Calculated properties

Q: What does optB88-vdW give for zinc-blende niobium nitride [F4̄3m, cubic]?
A: The DOS within ~0.2 eV of EF is 0.716 states/eV per atom.

Task: estimate the LDA result for a sheet of TaWSe4 (+2.25% biaxial strain in its plane).
Answer: DOS within ~0.2 eV of EF 0.502 states/eV per atom